Simulation summary

Q: What does PBEsol ΔSCF on r2SCAN+rVV10 geometries give for an O atom (in Cl2MoO; bonded to Mo) of the adsorbed product of the step O-MoOCl3* + H → O-MoOCl2* + HCl (earlier: MoOCl4 binds at O-H and loses Cl as HCl) on α-cristobalite SiO2(101) with 4.9 single silanols per nm² (coverage 0.61 per nm²) (remark: its lab check passed, but had no case like this; the product may have lower forms)?
A: The core-level O 1s binding energy (from the vacuum level of the adsorbate-free surface, calibrated to one measured line) is 537.40 eV and the core-level O 1s binding-energy shift (relative to the substrate's own line) is -0.54 eV.